Calculated properties

Task: estimate the DFT (r2SCAN) result for cubic Bi$_2$Pd$_3$S$_2$ (I2$_1$3, no. 199).
Answer: heat of formation -0.39 eV atom⁻¹

Q: What does DFT (r2SCAN) give for orthorhombic Au$_2$Ca$_6$Si$_9$ (Fmm2, no. 42)?
A: The heat of formation is -0.60 eV atom⁻¹.

Task: estimate the DFT (r2SCAN) result for triclinic Hf$_{12}$N$_{13}$ (P$\bar{1}$, no. 2).
Answer: heat of formation -1.90 eV atom⁻¹

Q: What does DFT (r2SCAN) give for orthorhombic Be$_3$Ir$_5$Si$_2$ (P2$_1$2$_1$2$_1$, no. 19)?
A: The heat of formation is -0.59 eV atom⁻¹.

Q: What does DFT (r2SCAN) give for tetragonal La$_5$RuS$_4$ (I4/m, no. 87)?
A: The heat of formation is -1.96 eV atom⁻¹.

Q: What does r2SCAN+rVV10 give for rhombohedral Ac$_2$CoGe (R3m, no. 160)?
A: The heat of formation is -0.34 eV atom⁻¹.

Q: What does DFT (r2SCAN) give for orthorhombic BaBeGeO$_4$ (Pna2$_1$, no. 33)?
A: The heat of formation is -2.62 eV atom⁻¹.

Q: What does r2SCAN+rVV10 give for KZr2Se3S (Cmcm)?
A: The heat of formation is -1.59 eV atom⁻¹.

Task: estimate the DFT (r2SCAN) result for monoclinic Ir$_2$Pt$_5$Sn$_7$Ta$_6$ (C2, no. 5).
Answer: heat of formation -0.57 eV atom⁻¹

Q: What does hybrid DFT (HSE06) give for InAl3N4 (Pmn21)?
A: The heat of formation is -1.09 eV atom⁻¹.

Task: estimate the DFT (r2SCAN) result for hexagonal In$_3$La$_3$Pt$_2$Ru (P$\bar{6}$, no. 174).
Answer: heat of formation -0.86 eV atom⁻¹

Task: estimate the DFT (r2SCAN) result for orthorhombic BeGaO$_4$V (Pnma, no. 62).
Answer: heat of formation -2.52 eV atom⁻¹

Q: What does DFT (r2SCAN) give for tetragonal Au$_3$Ti (I4/mmm, no. 139)?
A: The heat of formation is -0.31 eV atom⁻¹.

Q: What does DFT (r2SCAN) give for monoclinic H$_6$K$_3$Y (P2$_1$/c, no. 14)?
A: The heat of formation is -0.36 eV atom⁻¹.

Task: estimate the DFT (r2SCAN) result for Ni12Cu2Al13Ge2 (P-3m1).
Answer: heat of formation -0.54 eV atom⁻¹

Q: What does r2SCAN+rVV10 give for tetragonal AgAlBeCdS$_4$ (I$\bar{4}$, no. 82)?
A: The heat of formation is -0.94 eV atom⁻¹.

Task: estimate the hybrid DFT (HSE06) result for orthorhombic indium oxyhydroxide (Pmn2$_1$, no. 31).
Answer: heat of formation -1.43 eV atom⁻¹

Task: estimate the DFT (PBEsol) result for orthorhombic CMoV (Pna2$_1$, no. 33).
Answer: heat of formation -0.40 eV atom⁻¹

Q: What does DFT (r2SCAN) give for hexagonal GeN$_2$Sc$_3$ (P6$_3$/mmc, no. 194)?
A: The heat of formation is -1.70 eV atom⁻¹.

Q: What does r2SCANh give for spinel O$_4$Sc$_2$Zn?
A: The heat of formation is -3.22 eV atom⁻¹.

Q: What does DFT (r2SCAN) give for orthorhombic CaGe$_2$Ni (Cmcm, no. 63)?
A: The heat of formation is -0.57 eV atom⁻¹.

Q: What does DFT (r2SCAN) give for arsenopyrite-type AsFeSe?
A: The heat of formation is -0.20 eV atom⁻¹.

Q: What does r2SCAN+rVV10 give for NbMoSe (P4/nmm)?
A: The heat of formation is -0.47 eV atom⁻¹.

Task: estimate the DFT (r2SCAN) result for CsSc24As20Te8 (P3m1).
Answer: heat of formation -1.50 eV atom⁻¹